{"formula": "gallium arsenide", "sg": "F-43m, no. 216", "case": "under uniaxial tension along [210], all other stress components relaxed", "xc": "r2SCAN meta-GGA", "strain perpendicular to both the pulling direction and [001] at 1% axial extension [%]": -0.1, "strain perpendicular to both the pulling direction and [001] at 2.5% axial extension [%]": -0.3, "strain perpendicular to both the pulling direction and [001] at 5% axial extension [%]": -0.5, "strain perpendicular to both the pulling direction and [001] at 7.5% axial extension [%]": -0.7, "strain perpendicular to both the pulling direction and [001] at 10% axial extension [%]": -0.7, "strain perpendicular to both the pulling direction and [001] at 12.5% axial extension [%]": -0.7}
{"formula": "aluminum nitride", "sg": "P63mc, no. 186", "case": "periodically ordered alloy containing 1 In_Al per 8 Al lattice sites, B4 parent lattice, cell formula Al7InN8, cell symmetry P3m1, total charge 0, tensile axis [0001], uniaxial stress conditions", "xc": "r2SCAN meta-GGA", "transverse strain along [2-1-10] at 14% tensile strain [%]": -1.5, "transverse strain along [2-1-10] at 15% tensile strain [%]": -1.5}